First-principles data

Y6AlTe2 [P-62m], (10-10) surface, 21.3 Å film | PBEsol | work function: 3.2 eV
Co$_2$ZnSi(110) [Fm$\bar{3}$m, cubic], 3.9 Å film | vdW-DF3-opt2 | work function: 5.0 eV
TiIrPt(11$\bar{2}$0) [P6$_3$/mmc, hexagonal], 8.7 Å film | LDA | work function: 5.3 eV
TaW$_2$S$_4$Se$_2$ [Cm, monoclinic], 2D sheet, 2 layers | LDA (remark: doubtful) | work function: 5.7 eV
RhNi$_2$Zn$_3$(101) [P4/mmm, tetragonal], 8.3 Å film | AM05 | work function: 4.0 eV
SrRhGa$_3$(100) [I4mm, tetragonal], 13.0 Å film | r²SCAN (remark: doubtful: the cell's symmetry or starting geometry may have kept it from a lower structure) | work function: 3.6 eV
NbCo [Pnma], (010) surface, 7.9 Å film | r²SCAN+rVV10 | work function: 4.6 eV
IrRh$_4$(110) [I4/m, tetragonal], 8.5 Å film | HSE06 | work function: 4.7 eV
CaIn$_2$(11$\bar{2}$0) [P6$_3$/mmc, hexagonal], 4.9 Å film | vdW-DF | work function: 3.1 eV
Ru$_5$Rh, (100)-oriented slab, about 12 Å thick ({10-11} on the underlying hexagonal axes), with Co for the outermost Ru | r²SCAN (remark: doubtful) | work function: 4.9 eV
Sc$_3$Ir$_2$Ga$_4$(110) [C2/m, monoclinic], 7.8 Å film | r²SCAN+SOC | work function: 4.3 eV
Mg$_4$LaIr$_2$(100) [P4$_2$/mnm, tetragonal], 8.4 Å film | HSE06 | work function: 3.6 eV
Cu$_2$SiTe$_3$(010) [Cc, monoclinic], 18.7 Å film | LDA (remark: doubtful) | work function: 4.9 eV
Fe$_4$ZnGa(010) [C2/m, monoclinic], 4.0 Å film | optB88-vdW | work function: 4.5 eV
Ti$_5$In(100) [Cmmm, orthorhombic], 8.2 Å film | r²SCAN | work function: 4.1 eV
ZrTa2Nb3 [P4/mmm], (110) surface, 4.7 Å film | HSEsol | work function: 4.5 eV